Relaxed structures from a DFT study of these cases:
- MoCl5 adsorbed on a full inhibitor layer of CF3C2H4SH (bound by CF3C2H4SH → C3H4SF3* + ½ H2; 5.6 per nm²) on bare TiN(100)
- the reaction [C3H4F3S]* + MoCl5 → Cl* + [C3H4F3S]MoCl4 at a full inhibitor layer of CF3C2H4SH (bound by CF3C2H4SH → C3H4SF3* + ½ H2; 5.6 per nm²) on bare TiN(100)
- the reaction MoCl5 → MoCl4* + Cl* at a full inhibitor layer of CF3C2H4SH (bound by CF3C2H4SH → C3H4SF3* + ½ H2; 5.6 per nm²) on bare TiN(100)
- MoCl5 adsorbed on a full inhibitor layer of CF3C2H4SH (bound by CF3C2H4SH → C3H4SF3* + ½ H2; 5.6 per nm²), less one molecule per cell, on bare TiN(100)
- the reaction MoCl5 → MoCl4* + Cl* at a full inhibitor layer of CF3C2H4SH (bound by CF3C2H4SH → C3H4SF3* + ½ H2; 5.6 per nm²), less one molecule per cell, on bare TiN(100)
- the reaction [C3H4F3S]* + MoCl5 → Cl* + [C3H4F3S]MoCl4 at a full inhibitor layer of CF3C2H4SH (bound by CF3C2H4SH → C3H4SF3* + ½ H2; 5.6 per nm²), less one molecule per cell, on bare TiN(100)

They can include metastable forms and reference structures, such as a clean host or a free molecule. Learned potentials proposed many of the starting structures, and made any amorphous part.

A slab (C27Cl5F27H36MoN80S9Ti80, net moment 1.3 μB), relaxed in r2SCAN+rVV10 with the first 80 atoms held:
265
Lattice="13.3585 0 0 0 13.3585 0 0 0 30" pbc="T T F"
N 0 0 6
N 6.679 0 6
Ti 4.676 0.668 6
Ti 11.355 0.668 6
N 2.672 1.336 6
N 9.351 1.336 6
Ti 0.668 2.004 6
Ti 7.347 2.004 6
N 5.343 2.672 6
N 12.023 2.672 6
Ti 3.34 3.34 6
Ti 10.019 3.34 6
N 1.336 4.008 6
N 8.015 4.008 6
Ti 6.011 4.676 6
Ti 12.691 4.676 6
N 4.008 5.343 6
N 10.687 5.343 6
Ti 2.004 6.011 6
Ti 8.683 6.011 6
N 0 6.679 6
N 6.679 6.679 6
Ti 4.676 7.347 6
Ti 11.355 7.347 6
N 2.672 8.015 6
N 9.351 8.015 6
Ti 0.668 8.683 6
Ti 7.347 8.683 6
N 5.343 9.351 6
N 12.023 9.351 6
Ti 3.34 10.019 6
Ti 10.019 10.019 6
N 1.336 10.687 6
N 8.015 10.687 6
Ti 6.011 11.355 6
Ti 12.691 11.355 6
N 4.008 12.023 6
N 10.687 12.023 6
Ti 2.004 12.691 6
Ti 8.683 12.691 6
Ti 0 0 8.112
Ti 6.679 0 8.112
N 4.676 0.668 8.112
N 11.355 0.668 8.112
Ti 2.672 1.336 8.112
Ti 9.351 1.336 8.112
N 0.668 2.004 8.112
N 7.347 2.004 8.112
Ti 5.343 2.672 8.112
Ti 12.023 2.672 8.112
N 3.34 3.34 8.112
N 10.019 3.34 8.112
Ti 1.336 4.008 8.112
Ti 8.015 4.008 8.112
N 6.011 4.676 8.112
N 12.691 4.676 8.112
Ti 4.008 5.343 8.112
Ti 10.687 5.343 8.112
N 2.004 6.011 8.112
N 8.683 6.011 8.112
Ti 0 6.679 8.112
Ti 6.679 6.679 8.112
N 4.676 7.347 8.112
N 11.355 7.347 8.112
Ti 2.672 8.015 8.112
Ti 9.351 8.015 8.112
N 0.668 8.683 8.112
N 7.347 8.683 8.112
Ti 5.343 9.351 8.112
Ti 12.023 9.351 8.112
N 3.34 10.019 8.112
N 10.019 10.019 8.112
Ti 1.336 10.687 8.112
Ti 8.015 10.687 8.112
N 6.011 11.355 8.112
N 12.691 11.355 8.112
Ti 4.008 12.023 8.112
Ti 10.687 12.023 8.112
N 2.004 12.691 8.112
N 8.683 12.691 8.112
Ti 4.669 0.679 10.235
Ti 11.366 0.663 10.232
Ti 0.66 2.018 10.232
Ti 7.349 1.99 10.222
Ti 3.333 3.327 10.231
Ti 10.002 3.333 10.217
Ti 5.999 4.686 10.233
Ti 12.703 4.657 10.239
N 10.688 5.346 10.237
Ti 2.01 6.024 10.229
Ti 8.667 6.006 10.207
N 13.354 6.678 10.248
Ti 4.688 7.342 10.22
Ti 11.347 7.372 10.224
Ti 0.681 8.687 10.218
Ti 7.35 8.697 10.24
Ti 3.338 10.034 10.234
Ti 10.028 10.005 10.228
Ti 6.02 11.341 10.225
Ti 12.683 11.362 10.238
Ti 2.008 12.678 10.224
Ti 8.68 12.705 10.237
N 0.008 0.005 10.273
N 2.661 1.332 10.268
N 9.359 1.337 10.268
N 5.347 2.677 10.268
N 12.014 2.672 10.266
N 1.341 4.016 10.267
N 7.999 4.002 10.258
N 3.999 5.339 10.267
N 6.684 6.687 10.269
N 2.685 8.023 10.266
N 9.345 8.011 10.267
N 5.339 9.347 10.27
N 12.034 9.357 10.273
N 1.33 10.687 10.267
N 8.028 10.693 10.273
N 4.018 12.028 10.27
N 10.68 12.02 10.268
N 6.67 13.353 10.267
Ti 10.682 5.341 12.223
N 8.698 5.948 12.233
N 4.706 7.29 12.245
N 0.707 8.632 12.245
N 11.382 0.611 12.277
N 4.639 0.731 12.294
N 7.374 1.944 12.258
N 0.629 2.075 12.291
N 3.371 3.28 12.272
N 9.969 3.401 12.261
N 5.974 4.744 12.287
N 1.983 6.082 12.269
Ti 13.342 6.671 12.263
N 7.321 8.744 12.306
N 10.056 9.95 12.274
N 3.313 10.079 12.306
N 6.046 11.293 12.254
N 12.658 11.42 12.299
N 2.036 12.63 12.253
N 8.648 12.76 12.285
Ti 0.021 0.006 12.376
Ti 2.653 1.319 12.376
Ti 9.384 1.356 12.368
Ti 5.361 2.68 12.373
Ti 12.009 2.68 12.378
Ti 1.349 4.016 12.376
Ti 7.974 3.987 12.365
N 12.683 4.677 12.418
Ti 3.978 5.333 12.364
Ti 6.718 6.691 12.374
N 11.346 7.351 12.351
Ti 2.71 8.036 12.369
Ti 9.349 7.996 12.385
Ti 5.329 9.332 12.387
Ti 12.054 9.356 12.378
Ti 1.318 10.674 12.386
Ti 8.048 10.693 12.375
Ti 4.034 12.026 12.375
Ti 10.672 12.013 12.381
Ti 6.66 13.345 12.374
S 1.502 0.41 14.515
S 10.874 1.897 14.516
S 6.803 3.129 14.504
S 2.688 4.459 14.508
S 8.276 7.101 14.511
S 4.205 8.386 14.532
S 0.187 9.79 14.508
S 9.523 11.211 14.523
S 5.499 12.445 14.509
F 12.505 6.732 14.737
H 1.666 6.596 14.801
H 9.694 3.957 14.983
H 5.526 5.094 15.1
H 8.253 13.191 15.081
H 4.155 0.966 15.199
H 0.136 2.249 15.219
H 7.127 9.1 15.237
H 12.217 11.678 15.207
H 0.033 4.455 15.269
H 2.993 10.328 15.288
C 1.798 5.723 15.45
C 10.331 3.281 15.564
C 6.191 4.413 15.64
C 8.947 12.544 15.625
C 4.904 0.339 15.689
C 0.907 1.649 15.706
C 7.8 8.381 15.715
C 12.928 11.012 15.704
C 3.656 9.604 15.769
H 11.221 3.824 15.869
H 9.818 13.135 15.899
H 5.753 0.962 15.953
H 1.744 2.296 15.961
H 7.057 4.978 15.975
C 0.456 5.197 15.953
C 12.815 6.304 16.031
H 8.713 8.908 15.992
H 0.422 11.603 16.031
H 4.546 10.131 16.112
H 2.418 6.033 16.289
H 8.613 2.356 16.464
H 4.55 3.279 16.463
H 11.369 9.769 16.54
F 11.649 5.953 16.571
H 2.016 8.455 16.583
H 7.33 11.472 16.556
H 3.398 12.473 16.617
H 12.79 0.411 16.672
H 6.159 7.353 16.69
F 13.254 7.382 16.675
C 9.578 2.753 16.776
C 5.466 3.759 16.806
C 8.276 11.931 16.844
C 0.339 0.954 16.933
H 0.55 4.744 16.939
C 7.151 7.738 16.931
C 2.949 8.905 16.924
C 12.272 10.288 16.873
C 4.311 12.997 16.903
H 10.13 1.951 17.269
H 6.088 3.004 17.292
F 8.863 4.962 17.258
F 4.399 5.804 17.345
H 7.756 6.913 17.306
H 12.942 9.551 17.312
H 8.899 11.159 17.296
H 4.999 12.263 17.327
H 1.048 0.246 17.367
F 7.346 0.67 17.429
H 3.565 8.116 17.363
F 3.257 1.655 17.532
F 12.468 2.873 17.531
F 11.229 12.316 17.509
F 1.955 10.958 17.552
F 6.232 9.772 17.725
C 9.313 3.806 17.824
C 5.077 4.745 17.875
C 7.974 12.93 17.931
C 3.941 0.587 18.015
C 13.32 1.928 18.018
C 2.602 9.859 18.037
C 11.877 11.22 17.988
C 7.001 8.705 18.072
F 1.005 2.598 18.524
F 10.392 4.139 18.536
F 6.142 5.263 18.509
F 8.19 9.202 18.473
F 9.067 0.026 18.56
F 5.001 1.082 18.668
F 8.369 3.395 18.686
F 3.683 10.313 18.687
F 12.927 11.677 18.682
F 4.286 4.189 18.796
F 1.783 9.304 18.938
F 11.043 10.623 18.854
F 7.163 12.405 18.86
F 3.149 13.353 18.922
F 12.69 1.322 19.031
Cl 1.428 5.996 19.017
F 6.426 8.14 19.135
Cl 3.959 7.186 20.592
Mo 2.076 6.187 21.284
Cl 2.032 3.965 21.46
Cl 0.298 7.501 21.623
Cl 2.726 6.42 23.477

A slab (C27Cl5F27H36MoN80S9Ti80, net moment 1.3 μB), relaxed in r2SCAN+rVV10 with the first 80 atoms held:
265
Lattice="13.3585 0 0 0 13.3585 0 0 0 30" pbc="T T F"
N 0 0 6
N 6.679 0 6
Ti 4.676 0.668 6
Ti 11.355 0.668 6
N 2.672 1.336 6
N 9.351 1.336 6
Ti 0.668 2.004 6
Ti 7.347 2.004 6
N 5.343 2.672 6
N 12.023 2.672 6
Ti 3.34 3.34 6
Ti 10.019 3.34 6
N 1.336 4.008 6
N 8.015 4.008 6
Ti 6.011 4.676 6
Ti 12.691 4.676 6
N 4.008 5.343 6
N 10.687 5.343 6
Ti 2.004 6.011 6
Ti 8.683 6.011 6
N 0 6.679 6
N 6.679 6.679 6
Ti 4.676 7.347 6
Ti 11.355 7.347 6
N 2.672 8.015 6
N 9.351 8.015 6
Ti 0.668 8.683 6
Ti 7.347 8.683 6
N 5.343 9.351 6
N 12.023 9.351 6
Ti 3.34 10.019 6
Ti 10.019 10.019 6
N 1.336 10.687 6
N 8.015 10.687 6
Ti 6.011 11.355 6
Ti 12.691 11.355 6
N 4.008 12.023 6
N 10.687 12.023 6
Ti 2.004 12.691 6
Ti 8.683 12.691 6
Ti 0 0 8.112
Ti 6.679 0 8.112
N 4.676 0.668 8.112
N 11.355 0.668 8.112
Ti 2.672 1.336 8.112
Ti 9.351 1.336 8.112
N 0.668 2.004 8.112
N 7.347 2.004 8.112
Ti 5.343 2.672 8.112
Ti 12.023 2.672 8.112
N 3.34 3.34 8.112
N 10.019 3.34 8.112
Ti 1.336 4.008 8.112
Ti 8.015 4.008 8.112
N 6.011 4.676 8.112
N 12.691 4.676 8.112
Ti 4.008 5.343 8.112
Ti 10.687 5.343 8.112
N 2.004 6.011 8.112
N 8.683 6.011 8.112
Ti 0 6.679 8.112
Ti 6.679 6.679 8.112
N 4.676 7.347 8.112
N 11.355 7.347 8.112
Ti 2.672 8.015 8.112
Ti 9.351 8.015 8.112
N 0.668 8.683 8.112
N 7.347 8.683 8.112
Ti 5.343 9.351 8.112
Ti 12.023 9.351 8.112
N 3.34 10.019 8.112
N 10.019 10.019 8.112
Ti 1.336 10.687 8.112
Ti 8.015 10.687 8.112
N 6.011 11.355 8.112
N 12.691 11.355 8.112
Ti 4.008 12.023 8.112
Ti 10.687 12.023 8.112
N 2.004 12.691 8.112
N 8.683 12.691 8.112
Ti 4.668 0.68 10.235
Ti 11.366 0.663 10.232
Ti 0.66 2.018 10.232
Ti 7.349 1.99 10.222
Ti 3.333 3.327 10.231
Ti 10.002 3.333 10.218
Ti 5.999 4.686 10.233
Ti 12.703 4.657 10.239
N 10.688 5.346 10.238
Ti 2.01 6.024 10.228
Ti 8.668 6.006 10.208
N 13.355 6.678 10.247
Ti 4.688 7.342 10.22
Ti 11.347 7.372 10.225
Ti 0.682 8.687 10.218
Ti 7.35 8.697 10.241
Ti 3.338 10.034 10.234
Ti 10.028 10.005 10.229
Ti 6.02 11.34 10.225
Ti 12.683 11.362 10.239
Ti 2.008 12.678 10.224
Ti 8.68 12.705 10.237
N 0.008 0.005 10.273
N 2.661 1.332 10.268
N 9.359 1.337 10.268
N 5.347 2.678 10.268
N 12.014 2.672 10.267
N 1.341 4.016 10.267
N 7.999 4.002 10.258
N 3.999 5.339 10.267
N 6.684 6.687 10.269
N 2.685 8.024 10.266
N 9.345 8.011 10.268
N 5.339 9.348 10.27
N 12.034 9.357 10.273
N 1.33 10.687 10.267
N 8.028 10.693 10.273
N 4.018 12.028 10.27
N 10.68 12.02 10.269
N 6.67 13.353 10.267
Ti 10.683 5.342 12.225
N 8.698 5.948 12.234
N 4.706 7.291 12.246
N 0.707 8.631 12.243
N 11.382 0.611 12.277
N 4.639 0.732 12.294
N 7.374 1.943 12.257
N 0.629 2.076 12.291
N 3.371 3.281 12.273
N 9.968 3.401 12.26
N 5.974 4.744 12.287
N 1.983 6.082 12.266
Ti 13.344 6.67 12.259
N 7.321 8.745 12.306
N 10.056 9.95 12.275
N 3.313 10.079 12.306
N 6.045 11.293 12.255
N 12.658 11.419 12.3
N 2.036 12.63 12.253
N 8.648 12.761 12.284
Ti 0.021 0.006 12.376
Ti 2.653 1.32 12.376
Ti 9.384 1.356 12.368
Ti 5.361 2.681 12.373
Ti 12.01 2.681 12.378
Ti 1.348 4.017 12.376
Ti 7.975 3.987 12.365
N 12.684 4.677 12.419
Ti 3.977 5.334 12.364
Ti 6.717 6.691 12.374
N 11.348 7.35 12.354
Ti 2.711 8.036 12.369
Ti 9.349 7.995 12.386
Ti 5.329 9.333 12.387
Ti 12.053 9.354 12.378
Ti 1.317 10.673 12.386
Ti 8.048 10.693 12.375
Ti 4.033 12.026 12.375
Ti 10.672 12.013 12.381
Ti 6.66 13.345 12.374
S 1.501 0.411 14.514
S 10.874 1.899 14.515
S 6.802 3.129 14.502
S 2.683 4.467 14.511
S 8.273 7.103 14.512
S 4.204 8.39 14.533
S 0.186 9.784 14.508
S 9.517 11.215 14.521
S 5.493 12.444 14.51
H 1.639 6.598 14.782
F 12.469 6.725 14.781
H 9.686 3.955 14.977
H 5.527 5.094 15.097
H 8.235 13.19 15.071
H 4.148 0.964 15.199
H 0.14 2.256 15.215
H 7.122 9.1 15.237
H 12.221 11.677 15.194
H 0.031 4.457 15.287
H 2.987 10.33 15.29
C 1.788 5.736 15.442
C 10.326 3.284 15.561
C 6.191 4.413 15.637
C 8.934 12.549 15.617
C 4.897 0.337 15.689
C 0.908 1.653 15.703
C 7.797 8.383 15.715
C 12.924 11.009 15.698
C 3.651 9.606 15.771
H 11.212 3.831 15.866
H 9.801 13.147 15.888
H 5.746 0.961 15.954
H 1.746 2.297 15.959
H 7.058 4.977 15.973
C 0.459 5.199 15.966
H 8.71 8.913 15.989
H 0.418 11.596 16.031
C 12.809 6.298 16.065
H 4.54 10.134 16.115
H 2.413 6.064 16.271
H 8.608 2.355 16.457
H 4.548 3.281 16.461
H 11.355 9.77 16.52
F 11.659 5.933 16.632
H 2.012 8.454 16.583
H 7.32 11.477 16.554
H 3.389 12.474 16.62
H 12.788 0.416 16.664
H 6.162 7.352 16.694
F 13.252 7.379 16.704
C 9.573 2.753 16.772
C 5.466 3.759 16.803
C 8.268 11.936 16.838
C 0.336 0.959 16.929
H 0.574 4.743 16.948
C 7.153 7.741 16.933
C 2.945 8.903 16.925
C 12.253 10.291 16.862
C 4.303 12.996 16.904
H 10.124 1.95 17.263
H 6.087 3.003 17.288
F 8.868 4.964 17.259
F 4.39 5.798 17.344
H 7.761 6.919 17.309
H 12.918 9.557 17.315
H 8.891 11.164 17.287
H 4.991 12.262 17.329
H 1.043 0.251 17.365
F 7.342 0.675 17.43
H 3.562 8.114 17.36
F 3.255 1.659 17.532
F 12.463 2.877 17.523
F 11.229 12.339 17.465
F 1.943 10.95 17.568
F 6.227 9.773 17.723
C 9.306 3.802 17.823
C 5.08 4.746 17.871
C 7.971 12.933 17.928
C 3.937 0.589 18.016
C 13.312 1.932 18.012
C 2.596 9.851 18.043
C 11.845 11.233 17.964
C 7.001 8.71 18.072
F 0.997 2.601 18.521
F 10.38 4.123 18.547
F 6.147 5.274 18.494
F 8.189 9.213 18.469
F 9.067 0.028 18.553
F 5 1.083 18.665
F 8.35 3.393 18.673
F 3.677 10.307 18.693
F 12.885 11.674 18.683
F 4.302 4.187 18.802
F 10.976 10.657 18.809
F 3.146 0.001 18.925
F 1.783 9.286 18.943
F 7.165 12.407 18.86
F 12.68 1.325 19.023
Cl 1.432 5.973 19.053
F 6.43 8.147 19.138
Cl 3.955 7.197 20.596
Mo 2.139 6.09 21.307
Cl 2.141 3.865 21.417
Cl 0.315 7.305 21.755
Cl 2.856 6.284 23.482

A slab (C27F27H36N80S9Ti80), relaxed in r2SCAN+rVV10 with the first 80 atoms held:
259
Lattice="13.3585 0 0 0 13.3585 0 0 0 27.5" pbc="T T F"
N 0 0 6
N 6.679 0 6
Ti 4.676 0.668 6
Ti 11.355 0.668 6
N 2.672 1.336 6
N 9.351 1.336 6
Ti 0.668 2.004 6
Ti 7.347 2.004 6
N 5.343 2.672 6
N 12.023 2.672 6
Ti 3.34 3.34 6
Ti 10.019 3.34 6
N 1.336 4.008 6
N 8.015 4.008 6
Ti 6.011 4.676 6
Ti 12.691 4.676 6
N 4.008 5.343 6
N 10.687 5.343 6
Ti 2.004 6.011 6
Ti 8.683 6.011 6
N 0 6.679 6
N 6.679 6.679 6
Ti 4.676 7.347 6
Ti 11.355 7.347 6
N 2.672 8.015 6
N 9.351 8.015 6
Ti 0.668 8.683 6
Ti 7.347 8.683 6
N 5.343 9.351 6
N 12.023 9.351 6
Ti 3.34 10.019 6
Ti 10.019 10.019 6
N 1.336 10.687 6
N 8.015 10.687 6
Ti 6.011 11.355 6
Ti 12.691 11.355 6
N 4.008 12.023 6
N 10.687 12.023 6
Ti 2.004 12.691 6
Ti 8.683 12.691 6
Ti 0 0 8.112
Ti 6.679 0 8.112
N 4.676 0.668 8.112
N 11.355 0.668 8.112
Ti 2.672 1.336 8.112
Ti 9.351 1.336 8.112
N 0.668 2.004 8.112
N 7.347 2.004 8.112
Ti 5.343 2.672 8.112
Ti 12.023 2.672 8.112
N 3.34 3.34 8.112
N 10.019 3.34 8.112
Ti 1.336 4.008 8.112
Ti 8.015 4.008 8.112
N 6.011 4.676 8.112
N 12.691 4.676 8.112
Ti 4.008 5.343 8.112
Ti 10.687 5.343 8.112
N 2.004 6.011 8.112
N 8.683 6.011 8.112
Ti 0 6.679 8.112
Ti 6.679 6.679 8.112
N 4.676 7.347 8.112
N 11.355 7.347 8.112
Ti 2.672 8.015 8.112
Ti 9.351 8.015 8.112
N 0.668 8.683 8.112
N 7.347 8.683 8.112
Ti 5.343 9.351 8.112
Ti 12.023 9.351 8.112
N 3.34 10.019 8.112
N 10.019 10.019 8.112
Ti 1.336 10.687 8.112
Ti 8.015 10.687 8.112
N 6.011 11.355 8.112
N 12.691 11.355 8.112
Ti 4.008 12.023 8.112
Ti 10.687 12.023 8.112
N 2.004 12.691 8.112
N 8.683 12.691 8.112
Ti 4.668 0.68 10.234
Ti 11.366 0.664 10.235
Ti 0.659 2.018 10.232
Ti 7.348 1.99 10.224
Ti 3.332 3.326 10.233
Ti 10.003 3.334 10.22
Ti 5.998 4.686 10.233
Ti 12.701 4.654 10.239
N 10.689 5.346 10.24
Ti 2.015 6.022 10.219
Ti 8.669 6.005 10.21
N 13.355 6.678 10.24
Ti 4.689 7.342 10.22
Ti 11.344 7.371 10.227
Ti 0.682 8.691 10.211
Ti 7.353 8.696 10.241
Ti 3.338 10.035 10.232
Ti 10.028 10.004 10.229
Ti 6.02 11.341 10.224
Ti 12.681 11.361 10.24
Ti 2.007 12.679 10.225
Ti 8.68 12.704 10.238
N 0.007 0.005 10.273
N 2.66 1.332 10.269
N 9.359 1.337 10.269
N 5.346 2.678 10.268
N 12.013 2.671 10.268
N 1.34 4.015 10.264
N 7.998 4.002 10.259
N 4 5.338 10.266
N 6.685 6.686 10.268
N 2.687 8.025 10.261
N 9.345 8.01 10.269
N 5.34 9.348 10.268
N 12.033 9.356 10.273
N 1.329 10.688 10.266
N 8.029 10.692 10.273
N 4.017 12.029 10.269
N 10.679 12.02 10.271
N 6.67 13.353 10.267
Ti 10.689 5.345 12.229
N 8.698 5.949 12.235
Ti 13.352 6.673 12.233
N 4.706 7.291 12.248
N 0.71 8.629 12.236
N 11.381 0.613 12.285
N 4.637 0.731 12.294
N 7.372 1.945 12.261
N 0.628 2.074 12.292
N 3.367 3.284 12.284
N 9.968 3.401 12.261
N 5.973 4.743 12.286
N 1.983 6.082 12.252
N 7.322 8.743 12.309
N 10.057 9.948 12.273
N 3.311 10.08 12.301
N 6.045 11.294 12.255
N 12.659 11.415 12.303
N 2.034 12.63 12.255
N 8.648 12.759 12.287
Ti 0.019 0.006 12.377
Ti 2.65 1.32 12.374
Ti 9.384 1.355 12.369
Ti 5.357 2.68 12.371
Ti 12.006 2.681 12.38
Ti 1.342 4.014 12.373
Ti 7.973 3.986 12.363
N 12.686 4.682 12.429
Ti 3.972 5.334 12.358
Ti 6.716 6.691 12.373
N 11.358 7.345 12.383
Ti 2.713 8.038 12.36
Ti 9.347 7.994 12.39
Ti 5.33 9.334 12.38
Ti 12.052 9.345 12.382
Ti 1.313 10.671 12.379
Ti 8.047 10.691 12.374
Ti 4.032 12.026 12.372
Ti 10.671 12.01 12.38
Ti 6.659 13.345 12.372
S 1.485 0.405 14.521
S 10.858 1.913 14.528
S 6.777 3.122 14.507
S 2.629 4.502 14.519
S 8.26 7.088 14.519
S 4.187 8.411 14.522
S 0.169 9.749 14.508
S 9.508 11.194 14.522
S 5.488 12.443 14.51
H 1.405 6.558 14.689
H 9.636 3.954 14.977
H 5.525 5.107 15.089
H 8.232 13.167 15.09
H 4.132 0.955 15.199
H 0.117 2.249 15.212
H 7.142 9.106 15.239
H 2.925 10.341 15.243
H 12.202 11.642 15.19
F 12.293 6.738 15.269
C 1.708 5.784 15.407
H 0.002 4.445 15.486
C 10.279 3.293 15.568
C 6.151 4.4 15.642
C 8.926 12.517 15.631
C 4.881 0.329 15.691
C 0.879 1.644 15.707
C 7.768 8.355 15.73
C 3.611 9.643 15.732
C 12.895 10.967 15.698
H 11.15 3.86 15.889
H 9.794 13.109 15.911
H 5.726 0.954 15.965
H 1.715 2.287 15.974
H 7.018 4.939 16.021
H 0.386 11.549 16.048
C 0.498 5.188 16.116
H 2.381 6.256 16.118
H 8.683 8.846 16.066
H 4.485 10.197 16.066
H 8.556 2.341 16.419
H 4.459 3.281 16.38
C 12.828 6.236 16.424
H 1.992 8.479 16.548
H 11.298 9.748 16.485
H 7.301 11.445 16.544
H 12.746 0.406 16.647
H 6.062 7.329 16.575
H 3.367 12.461 16.607
C 9.511 2.738 16.76
C 5.365 3.746 16.768
C 12.205 10.24 16.844
C 8.249 11.895 16.842
C 0.292 0.947 16.924
C 7.035 7.705 16.895
C 2.925 8.929 16.889
C 4.28 12.98 16.899
H 0.784 4.699 17.048
F 11.804 5.77 17.145
F 13.35 7.277 17.099
H 10.059 1.928 17.243
H 5.957 2.98 17.273
F 8.874 4.963 17.298
F 4.271 5.787 17.291
H 7.607 6.873 17.303
H 3.559 8.14 17.3
H 12.852 9.479 17.277
H 8.864 11.113 17.29
H 4.967 12.244 17.321
H 0.993 0.235 17.364
F 7.322 0.629 17.445
F 3.216 1.629 17.542
F 12.416 2.865 17.528
F 11.212 12.287 17.497
F 6.123 9.767 17.621
F 1.896 10.937 17.601
C 9.218 3.759 17.833
C 4.944 4.725 17.829
C 7.947 12.884 17.937
C 3.91 0.564 18.015
C 13.257 1.911 18.011
C 6.803 8.663 18.03
C 2.576 9.843 18.033
C 11.812 11.162 17.967
F 0.941 2.576 18.539
F 5.988 5.243 18.495
F 8.188 3.363 18.602
F 10.253 3.992 18.646
F 7.959 9.104 18.566
F 9.041 13.333 18.571
F 4.972 1.064 18.664
F 4.124 4.169 18.727
F 3.652 10.299 18.689
F 12.857 11.571 18.699
F 10.937 10.576 18.802
F 1.788 9.223 18.926
F 7.136 12.352 18.863
F 3.129 13.323 18.927
F 12.618 1.297 19.012
F 6.085 8.11 19.014
